compound	symmetry	system	theory	result
TbSc4S5	R-3m	-	DFT-r2SCAN	formation energy -2.14 eV per atom
GaNb₅Sb₂	I4/mcm, no. 140	-	a learned potential, quasi-harmonic to first order, on a structure that the potential relaxed and DFT didn't	coefficient of linear thermal expansion parallel to c at 300 K (machine learning force field) 11.2 10⁻⁶/K
Al₂Ga₂Ba	I4/mmm, no. 139	-	DFT-r2SCAN	planar-surface α_s 41 %; LSPR quality factor −ε′/ε″ (λ = 300 nm) 0.78; 300 nm reflectivity 64 %; light transmittance τ_v of a layer of thickness 10 nm under daylight illumination 13 %; reflectance difference between polarizations at 300 nm 2 points
BaPdBi	P213	-	DFT-r2SCAN	formation energy -0.79 eV per atom
Y2PBr2	P-3m1	-	rev-vdW-DF2	formation energy -1.86 eV per atom
Bi₂BaK₄	R-3m, no. 166	-	DFT-r2SCAN	V/N 43.1 Å^3/atom
Al₂Zn₂Ba	P4/nmm, no. 129	-	DFT-r2SCAN	V/N 22.5 Å^3/atom
In6UO12	R-3	temperature: 300	Boltzmann equation in PET-OMat, on a structure that the potential relaxed and DFT didn't	proportion of lattice thermal conductivity due to interband phonon tunnelling at 300 K (Boltzmann transport, machine-learned interatomic potential) 13 %; four-phonon scattering rate normalized to the total rate for heat-carrying phonons at 300 K (BTE with MLP force constants) 4 %; Λ at κ_cum/κ_L = 0.5 (MLP-based phonon BTE, 300 K) 31.5 nm
rock-salt LiCl	Fm-3m, no. 225	-	the Bethe-Salpeter equation (on r2SCAN's bands, from G0W0's gap)	calculated optical gap (first bright exciton, based on the G₀W₀ band gap) 8.49 eV
Tl₇Li₃	P6₃mc, no. 186	-	a learned potential, quasi-harmonic to first order, on a structure that the potential relaxed and DFT didn't	direction-averaged linear CTE at 300 K (MLIP) 32.4 10⁻⁶/K; Grüneisen parameter γ at 300 K (MLIP) 1.91; constant-volume temperature derivative of pressure at 300 K from a machine-learned force field 3.21 MPa/K; linear thermal expansion coefficient along the a axis at 300 K from a machine-learning potential 31.7 10⁻⁶/K; MLIP-predicted axial thermal expansion coefficient α_b at 300 K 31.7 10⁻⁶/K; coefficient of linear thermal expansion parallel to c at 300 K (machine learning force field) 33.8 10⁻⁶/K
Sb₁₂B₂O₂₁	P1, no. 1	-	DFT-HSE06	calculated energy band gap 3.39 eV
KNa4Au	P4/mmm	-	DFT-r2SCAN	calculated energy band gap 0.00 eV